Computed values

BEEF-vdW gives PbFeO(BO3) [Pnma] an incompressibility of 49 GPa. HLE17 gives gamma-copper(I) bromide [No. 216] (geometry optimized with r2SCAN) a computed bandgap of 2.0 eV. When it is measured, the band gap is 2.94 eV (cubic, 293 K).